Computed values

ωB97M-V//ωB97X-D3(BJ) run on the gas-phase dissociation SbCl5⁺ → SbCl4 + Cl⁺ (remark: not checked against measurements) finished: energy change on dissociation at 0 K = 4.98 eV
ωB97M-V//ωB97X-D3(BJ) run on the gas-phase dissociation InCl2(OMe)⁺ → InCl(OMe)⁺ + Cl (remark: not checked against measurements) finished: energy change on dissociation at 0 K = 2.00 eV
ωB97M-V//ωB97X-D3(BJ) run on S⁺ formation from FeS⁺ by Fe loss in the gas phase (remark: not checked against measurements; a ground state's spin is unsure) finished: energy change on dissociation at 0 K = 5.24 eV
ωB97M-V//ωB97X-D3(BJ) run on gas-phase dissociation Nb(NtBu)Cl2⁺ → NbCl2⁺ + NtBu (remark: not checked against measurements) finished: energy change on dissociation at 0 K = 5.63 eV
ωB97M-V//ωB97X-D3(BJ) run on the gas-phase dissociation GeHMe3⁺ → GeHMe2⁺ + CH3 (remark: not checked against measurements) finished: energy change on dissociation at 0 K = 0.81 eV
ωB97M-V//ωB97X-D3(BJ) run on Ge⁻ formation from gas-phase GeI⁻ by iodine atom loss (remark: not checked against measurements) finished: energy change on dissociation at 0 K = 3.08 eV
ωB97M-V//ωB97X-D3(BJ) run on GeH₂F⁻ formation by gas-phase elimination of atomic H from GeH₃F⁻ (remark: not checked against measurements; the ion is at best metastable) finished: energy change on dissociation at 0 K = 1.08 eV
ωB97M-V//ωB97X-D3(BJ) run on gas-phase dissociation ZnH(NEtMe)⁻ → ZnH⁻ + NEtMe (remark: not checked against measurements; the ion is at best metastable) finished: energy change on dissociation at 0 K = 1.84 eV